Calculated properties

Task: estimate the ωB97X-D3(BJ) result for gaseous BiO (name: bismuth monoxide).
Answer: Hirshfeld charge on the Bi atom 0.43 e, Hirshfeld charge on the O atom -0.43 e, Hirshfeld spin population on the Bi atom 0.77 and Hirshfeld spin population on the O atom 0.23

Task: estimate the ωB97X-D3(BJ) result for gaseous BiMe (name: methylbismuth).
Answer: Hirshfeld charge on the Bi atom 0.12 e, Hirshfeld charge on the methyl ligand -0.12 e, Hirshfeld spin population on the Bi atom 1.91 and Hirshfeld spin population on the methyl ligand 0.10

Q: What does ωB97X-D3(BJ) give for gaseous BiBr3 (name: bismuth tribromide)?
A: The Hirshfeld charge on the Bi atom is 0.53 e and the Hirshfeld charge on each Br atom is -0.18 e.

Task: estimate the ωB97X-D3(BJ) result for gaseous BiI2⁻ (triplet, anion of: bismuth diiodide).
Answer: Hirshfeld charge on the Bi atom 0.01 e, Hirshfeld charge on each I atom -0.51 e, Hirshfeld spin population on the Bi atom 1.75 and Hirshfeld spin population on each I atom 0.12